Computed values

Formula, System, Functional, Remark, Result
surface reaction Al(CH3)2ClF* + TaF4* ⟶ Ta(CH3)F4* + Al(CH3)ClF* on the Al-terminated Al3Ta(110) slab, -, rev-vdW-DF2, "the saddle is only one stage's, and another may be higher; the barrier may be too low, as DFT didn't follow the whole path; DFT didn't follow the whole path", Al-C distance in the transition state (breaking bond) 2.44 Å; C-Ta distance in the transition state (forming bond) 2.29 Å; magnitude of the transition state's imaginary frequency (rigid slab) 77 cm-1; net Bader charge on the adsorbate in the transition state -2.48 e; zero-point correction to the forward barrier 0.01 eV
the reaction AlH(CH3)Cl* → AlHCl* + CH3* on Al-terminated Al3Ti(110), -, rev-vdW-DF2, the saddle is mainly another motion than the bond's breaking, Al-C distance in the transition state (breaking bond) 2.02 Å; magnitude of the transition state's imaginary frequency (rigid slab) 51 cm-1; net Bader charge on the adsorbate in the transition state -0.72 e; zero-point correction to the forward barrier -0.03 eV
Al(CH3)3Cl* fragmentation step giving Al(CH3)2Cl* + CH3* on a θ-CuAl2(001) slab terminated by Al, -, rev-vdW-DF2, the saddle has no imaginary mode on a rigid slab; an earlier saddle may be higher, Al-C distance in the transition state (breaking bond) 2.80 Å; net Bader charge on the adsorbate in the transition state -1.02 e; zero-point correction to the forward barrier 0.01 eV
reaction Al(CH3)(Cp)* → Al(CH3)* + (Cp)* on Al/Rh-terminated RhAl(110), -, rev-vdW-DF2, -, Al-C distance in the transition state (breaking bond) 2.77 Å; magnitude of the transition state's imaginary frequency (rigid slab) 131 cm-1; net Bader charge on the adsorbate in the transition state 0.54 e; zero-point correction to the forward barrier -0.01 eV
reaction Al(EtCp)I* → AlI* + (EtCp)* on Al/Co-terminated CoAl(110), -, rev-vdW-DF2, -, Al-C distance in the transition state (breaking bond) 3.19 Å; magnitude of the transition state's imaginary frequency (rigid slab) 67 cm-1; net Bader charge on the adsorbate in the transition state -0.27 e; zero-point correction to the forward barrier -0.01 eV
reaction Al(N(CH3)2)2(Cp)* → Al(N(CH3)2)2* + (Cp)* on Al-terminated γ-TiAl(110), -, rev-vdW-DF2, -, Al-C distance in the transition state (breaking bond) 2.58 Å; magnitude of the transition state's imaginary frequency (rigid slab) 79 cm-1; net Bader charge on the adsorbate in the transition state -1.31 e; zero-point correction to the forward barrier -0.05 eV
reaction Al(Me-amd)(CH3)2* → Al(Me-amd)(CH3)* + CH3* on Ru(0001), "Me-amd: N,N'-dimethylacetamidinate", rev-vdW-DF2, -, Al-C distance in the transition state (breaking bond) 3.22 Å; magnitude of the transition state's imaginary frequency (rigid slab) 137 cm-1; net Bader charge on the adsorbate in the transition state -0.15 e; zero-point correction to the forward barrier -0.05 eV
"Al(CH3)I(a) → AlI(a) + CH3(a), Al3Sc(111), Al/Sc termination", -, rev-vdW-DF2, -, Al-C distance in the transition state (breaking bond) 2.63 Å; magnitude of the transition state's imaginary frequency (rigid slab) 106 cm-1; net Bader charge on the adsorbate in the transition state -1.03 e; zero-point correction to the forward barrier -0.03 eV